DFT results

DD-r²SCANH with spin-orbit coupling gives KInSe2 (I4/mcm) an excess of the smallest direct bandgap over the fundamental bandgap at the DD-r2SCANH level of 0.00 eV.
r²SCAN+rVV10 predicts that triclinic NaMoRe2O6 (P-1) has a calculated minimum direct energy gap of 1.52 eV.
r2SCAN meta-GGA gives C15 CaNi2(331) surface (Fd-3m) (remark: perhaps lowered by a distortion) a surface formation energy of 1.2 J m-2.
r²SCAN+rVV10 gives tetragonal LaHfSbO5 (P-4) a calculated electronic band gap of 1.4 eV.